{"compound": "Ca1 In4 Ni1", "space_group": "Cmcm", "method": "r2SCAN", "plasma frequency [eV]": 5.1, "Fermi-surface rms of the electron group velocity [×10⁶ m/s]": 0.82, "logarithmic average phonon frequency ω_log [meV]": 11, "α²F(ω)/ω-weighted RMS phonon energy [meV]": 13, "Eliashberg function moment 2∫ω α²F(ω) dω [meV²]": 52, "phonon energy at which the cumulative electron-phonon coupling λ(ω) reaches half its total [meV]": 11}
{"compound": "B2 Er1 Ir3", "space_group": "P6/mmm", "method": "r2SCAN", "plasma frequency [eV]": 4.4, "Fermi-surface rms of the electron group velocity [×10⁶ m/s]": 0.57, "N(EF) for both spins [per eV per atom]": 0.30, "total e–ph coupling constant": 1.08, "transport electron-phonon coupling constant": 1.22, "energy below which phonons contribute 50% of the transport coupling constant λtr [meV]": 6.8}
{"compound": "LaAuIn", "space_group": "P-62m", "method": "r2SCAN", "plasma frequency [eV]": 2.8, "Fermi-surface rms of the electron group velocity [×10⁶ m/s]": 0.42, "N(EF) for both spins [per eV per atom]": 0.43, "total e–ph coupling constant": 0.27, "transport electron-phonon coupling constant": 0.31, "energy below which phonons contribute 50% of the transport coupling constant λtr [meV]": 8.9}
{"compound": "Ti2GaN", "space_group": "P63/mmc", "method": "r2SCAN", "plasma frequency [eV]": 3.8, "Fermi-surface rms of the electron group velocity [×10⁶ m/s]": 0.41, "logarithmic average phonon frequency ω_log [meV]": 28, "α²F(ω)/ω-weighted RMS phonon energy [meV]": 37, "Eliashberg function moment 2∫ω α²F(ω) dω [meV²]": 410, "phonon energy at which the cumulative electron-phonon coupling λ(ω) reaches half its total [meV]": 31}
{"compound": "Cu1 Ni3", "space_group": "R-3m", "method": "PBEsol", "majority-spin plasma energy [eV]": 4.9, "majority-spin DOS at EF [per eV per atom]": 0.19, "e–ph coupling parameter λ_maj of majority-spin electrons": 0.06, "λtr (majority spin)": 0.059, "spin-resolved plasma frequency (minority channel) [eV]": 3.6, "minority-spin DOS at EF [per eV per atom]": 1.18}
{"compound": "Hf3Cu4Si2", "space_group": "P-62m", "method": "PBEsol + SOC", "Drude plasma frequency in the a direction [eV]": 2.3, "c-axis plasma frequency [eV]": 2.3}
{"compound": "Pt2PdIn", "space_group": "P4/mmm", "method": "r2SCAN", "plasma frequency [eV]": 5.0, "Fermi-surface rms of the electron group velocity [×10⁶ m/s]": 0.42, "N(EF) for both spins [per eV per atom]": 0.87, "total e–ph coupling constant": 0.39, "transport electron-phonon coupling constant": 0.41, "energy below which phonons contribute 50% of the transport coupling constant λtr [meV]": 10}
{"compound": "P2 Sb2 Ti3 Zr1", "space_group": "P3m1", "method": "r2SCAN", "plasma frequency [eV]": 2.2, "Fermi-surface rms of the electron group velocity [×10⁶ m/s]": 0.32, "N(EF) for both spins [per eV per atom]": 0.33, "total e–ph coupling constant": 0.15, "transport electron-phonon coupling constant": 0.17, "energy below which phonons contribute 50% of the transport coupling constant λtr [meV]": 26}